DFT results

formula & space group & case & functional & remark & result \\
\hline
BaAg$_2$SiSTe$_3$ & P1 & - & r²SCAN & - & computed width of the largest electronic gap close to E$_F$ 0.829 eV; computed HOMO-LUMO gap 0.829 eV \\
Mg3MoO6 & R-3 & neutral Mg interstitial, 40-atom cell & LDA & - & computed width of the largest electronic gap close to E$_F$ 2.603 eV; computed HOMO-LUMO gap 0.000 eV \\
ZrCoGe & Pnma & - & PBEsol+DMFT & - & largest long-lived d-shell local moment in the paramagnetic state 0.215 μB; largest unscreened (instantaneous) d-shell local moment 1.434 μB; QP mass enhancement 1.290 \\
Au$_2$GaSn$_2$ & Cmc2$_1$ & Al replacing Ga, 1 out of 6 & r²SCAN+D3(BJ) & - & N(E) within ~0.4 eV of E$_F$ 0.267 states/eV per atom \\
MnFe & P$\bar{6}$m2 & (11$\bar{2}$0) facet, slab thickness = 4.9 Å & PBEsol & doubtful & vacuum work function 4.18 eV \\
Ti4Ir7Si6 & Im-3m & Ta substituting for Ti, 1 in 8 & HSE06 & doubtful: it includes the strain energy of another functional's geometry & energy of substitution 1.54 eV \\
TiOsRuSi & F$\bar{4}$3m & Nb replacing Ti, x_Nb = 25% & HSE06 & - & computed width of the largest electronic gap close to E$_F$ 0.351 eV; computed HOMO-LUMO gap 0.000 eV \\
NdCoSi$_3$ & I4mm & - & GAM & - & N(E) within ~0.4 eV of E$_F$ 1.603 states/eV per atom; near-E$_F$ spin polarization 80.29 %; largest single-site spin moment (m$_{max}$) 3.302 μB \\
Nb$_3$W$_3$PtAl & R3 & - & PET-OMat-S (machine-learned potential) & - & Hill-averaged shear modulus G$_H$ 91.16 GPa; aggregate Young's modulus Y (VRH) 239.1 GPa; highest Gamma-point phonon wavenumber of the calculated cell 307.3 cm⁻¹; alloy formation enthalpy from the Pm$\bar{3}$ parent compounds W$_6$PtAl and Nb$_6$PtAl -1.231 meV per atom; Poisson's ratio from the Hill-averaged bulk and shear moduli 0.311; longitudinal sound velocity v$_l$ (polycrystalline) 5.044 km/s \\
Sc$_4$HfN$_5$ & Immm & (010) facet, slab thickness = 6.7 Å & r²SCAN & - & mean distance to the closest neighbouring atom 2.197 Å; separation of the film's two opposite outermost atomic planes 4.495 Å; minimum atomic pair distance r$_{min}$ 2.111 Å \\
SrAg3Ga & I4mm & (100) surface, 7.0 Å film & optB88-vdW & doubtful: it includes the strain energy of another functional's geometry & surface formation energy 0.83 J/m2 \\
TiWB2 & Pmc21 & neutral B interstitial, 32-atom cell & r²SCAN & - & maximum host-atom displacement 0.299 Å \\
2H-niobium(IV) sulfide & - & Cl replacing S, 1 out of 16 & MS-B86bl & doubtful: the cells may differ in a second way, such as a distortion that only some of them made, so their differences needn't come from the stated change & N(E) within ~0.4 eV of E$_F$ 0.570 states/eV per atom \\
Ba2TiRuO6 & P4/mmm & - & r²SCAN-L & - & N(E) within ~0.4 eV of E$_F$ 0.241 states/eV per atom; near-E$_F$ spin polarization -15.50 %; largest single-site spin moment (m$_{max}$) 1.313 μB \\
Ti$_5$NbC$_3$N$_3$ & P3m1 & neutral Ti-site vacancy (site 4 of 5), 48-site supercell, all Δμ = 0 relative to the elemental phases & r²SCAN+D3(BJ) & - & formation energy 5.67 eV \\
Cs2IrOCl5 & Cmcm & F substituting for O, 1 in 4 & HSE06 & doubtful & computed width of the largest electronic gap close to E$_F$ 1.697 eV \\